DFT results

| crystal | method | remark | result |
|---|---|---|---|
| P63/mmc Ru2B3(10-12) on R-3m Bi(01-12) | r2SCAN+rVV10 | - | work of separation 1.84 J/m²; shortest distance across 2.42 Å; contact potential 0.725 eV |
| C2/m AlNbO4(110) on Fm-3m PbS(110), fit 4 | r2SCAN+rVV10 with HSE06 band edges | - | valence offset (film less substrate) -3.02 eV; conduction offset (film less substrate) 1.65 eV |
| hexagonal La₁₀Si₈O₃(101̄0)/grossite CaAl₄O₇(100) interface | r2SCAN+rVV10 with HSE06 band edges | this method failed a lab check: a barrier's change between two metals on one substrate | electron barrier 0.975 eV; hole barrier 4.90 eV |
| F-43m GaSb(110) on R-3m NaTmS2(0001) | r2SCAN+rVV10 | - | work of separation 0.205 J/m²; shortest distance across 3.05 Å; interface dipole 0.779 eV |
| Nb(110)/1L-α-In₂Se₃ (tetrahedral In down) | r2SCAN+rVV10 with HSE06 band edges | the sheet didn't stay whole; this method failed a lab check: a barrier's change between two contacts, against spectra | electron barrier 0.267 eV; hole barrier 1.27 eV |
| cubic InP(110) covered by monoclinic MgV₂O₆(001) | r2SCAN+rVV10 | - | work of separation 0.196 J/m²; shortest distance across 1.67 Å; interface dipole 0.354 eV |
| rhombohedral LaCuO₂(011̄2) grown on hexagonal ZnS(101̄0) [4H polytype] | r2SCAN+rVV10 with HSE06 band edges | - | valence offset (film less substrate) 0.559 eV; conduction offset (film less substrate) 0.934 eV |
| Cd deposited on AlP(001) | r2SCAN with HSE06 band edges | this method failed a lab check: a barrier's change between two contacts on one III–V crystal; this method failed a lab check: a barrier's change between two nitrides or other such compounds on Si or Ge | electron barrier 1.22 eV; hole barrier 1.04 eV |